corundum (Al2O3), (Mg(Al) + C(O)) complex, charge -1, spin 1, about C1 symmetry, nucleus: Al with 5 O at 1.85 to 2.00 Å and 1 C at 1.93 Å, 1.93 Å from the atom with the most spin
functional: r2SCAN on HSE06 geometries
quadrupole coupling eQVzz/h of ²⁷Al: -10.1 MHz
net spin on the atom (in its Voronoi cell): 0.045 electrons

diamond cubic Si (Fd-3m), (Zn(Si) + Zn(Si)) complex, spin magnetic moments of 1 and 0 μB in charge states -1 and -2, respectively
functional: DFT (r2SCAN)
remark: depends on the cell's size; from an extrapolated curve; such barriers missed their lab check, and real ones can be far lower
classical capture barrier from the configuration-coordinate curves (electron capture at charge -1): 0.52 eV